SCAN+rVV10 run on NiAl2O4 [I41/amd], Bi substituting for Ni, 1 in 4 finished: average DOS within approximately ±0.4 eV of the Fermi level = 0.176 states/eV per atom, near-E_F spin polarization = -100 %, total spin moment per cell = 4.999 μ_B, max. atomic spin moment m_s = 1.549 μ_B
MS1 run on V3Mo4 [No. 148], Cr_Mo center (next to 2 Mo and 6 V), sublattice concentration 1/16 (remark: doubtful: it includes the strain energy of another functional's geometry) finished: ΔE_sub = 0.55 eV
DFT-LDA run on Ti2NbAl3 [No. 164], (11-20) slab, 4.5 Å thin film (remark: doubtful: it includes the strain energy of another functional's geometry) finished: surface energy σ = 1.91 J m-2
rMS-RPBEl run on SnGeSi4C4 [No. 8] (remark: doubtful: it includes the strain energy of another functional's geometry) finished: heat of formation = 0.19 eV per atom
r²SCAN run on wurtzite zinc monoselenide [No. 186], Si_Zn center, sublattice concentration 1/18 finished: ΔE_sub = 3.18 eV
HSE run on W2SeTe3 [No. 26], freestanding sheet, 3 layers thick (remark: doubtful) finished: CBM depth below vacuum = 3.36 eV
r²SCAN run on Ba3Mg4La [No. 123] finished: unit-cell parameter a = 4.248 Å, lattice parameter c = 17.29 Å
GGA-PBEsol run on PdAu3In [No. 63], (001) slab, 7.9 Å thin film finished: surface energy σ = 1.30 J m-2
r²SCAN run on V3Al [No. 223], Sn_Al center, sublattice concentration 1/8 finished: unit-cell parameter a = 4.804 Å, average distance from the impurity site to the 12 nearest atoms = 2.781 Å, relative change in volume per atom = 1.395 %
HSE run on ScAgZn4 [No. 186] finished: calculated bandgap = 0.00 eV
r²SCAN+D3(BJ) run on HfTi3C2N2 [R-3m], neutral Hf-on-Ti antisite (next to 3 C and 3 N), 32-atom cell, from the pure elements finished: E_f = 0.13 eV
r²SCAN+rVV10 run on MgCoCuO4 [No. 74], V_Co^{×} center, 28-atom supercell, referenced to the pure elements (remark: doubtful: it includes the strain energy of another functional's geometry) finished: E_f = 6.39 eV
GGA-PBEsol run on rock-salt indium monophosphide [No. 225], Ag_In center, 12.5% Ag-doped finished: average DOS within approximately ±0.4 eV of the Fermi level = 0.472 states/eV per atom
PBEsol+SOC run on Ba3SrNb2O9 [No. 164], Re_Nb center, 25% Re-doped (remark: doubtful: the moment doesn't fit the electron count, so bands are partly filled on this k-mesh) finished: total spin moment per cell = 1.877 μ_B, max. atomic spin moment m_s = 1.172 μ_B, largest orbital moment magnitude on any atom = 0.231 μ_B
r²SCAN run on C15 ScIr2 [Fd-3m], Mg substituting for Sc, 1 in 8 finished: ΔE_sub = 1.63 eV
GGA-PBEsol run on BaZrGeO5 [No. 15], Al_Ge center, sublattice concentration 1/4 finished: ΔE_sub = -0.87 eV